Simulation summary

With PET-OMat-S (machine-learned potential), we obtain for monoclinic manganese antimonide MnSb4 (C2/m) a Hill shear modulus of 30.49 GPa, a Hill-averaged Young's modulus of 71.56 GPa, a max. Γ phonon freq. (computed cell) of 251.1 1/cm, a ν_VRH of 0.173, a polycrystalline P-wave velocity of 3.394 km s⁻¹ and a vt (polycrystal) of 2.133 km s⁻¹.

With DFT-LDA, we obtain for SrN2 (I4/mmm) (remark: without LO-TO splitting) a top zone-centre optical mode of 1542 1/cm.

Calculations on monoclinic hafnium tin oxide HfSnO4 (C2/m) with MACE-MPA-0 (machine-learned potential) yield a volume of 14.1 Å3/atom.

Calculations on rhombohedral scandium aluminum indium oxide ScAlIn2O6 (R3) ((10-10) plane strained biaxially by -1.2%) with GGA-PBEsol yield a conduction-band effective mass of 0.32 m₀.

Calculations on monoclinic W4S5Se3 (Cm) (+1% [001] uniaxial strain) with GFN1-xTB (tight binding) yield a conduction-band effective mass of 0.60 m₀.

Calculations on Li4TiS3O (Cmc21) with GGA-PBE yield a volume of 16.8 Å3/atom.

Calculations on orthorhombic GeHf2O6 (C222) with HSEsol yield a calculated Eg of 5.86 eV.

With rev-vdW-DF2, we obtain for trigonal MoCrS2Se2 (P3m1) ((0001) plane strained biaxially by -1.2%) (remark: doubtful: the gap is so narrow that the bands may be inverted) a conduction-band effective mass of 1.42 m₀.

Calculations on rhombohedral indium aluminum antimonide InAlSb2 (R3m) with PET-OMat-S (machine-learned potential) yield a volume of 33.3 Å3/atom.

Calculations on orthorhombic GaAlBP3 (C222_1) ([010], [001] shear strain component = +4.5%) with revTPSS yield a directionally averaged hole effective mass (harmonic mean) of 0.350 m₀.

With r2SCAN+rVV10, we obtain for hexagonal technetium nitride TcN (P6_3/mmc) a formation energy per atom of -0.09 eV per atom.

With MACE-MPA-0 (machine-learned potential), we obtain for AuO2 (Fd-3m) a volume of 16.3 Å3/atom.